Simulation summary

compound & symmetry & theory & elastic constant C44 [GPa] & Poisson's ratio (Hill average) & longitudinal speed of sound in a polycrystal [km/s] & transverse speed of sound in a polycrystal [km/s] & elastic Debye temperature [K] \\
\hline
rhombohedral Cd$_{2}$Hg$_{2}$SeTe$_{3}$ & R3m & PET-OMAD-S (machine-learned potential) & 10.95 & 0.364 & 2.925 & 1.352 & 141.4 \\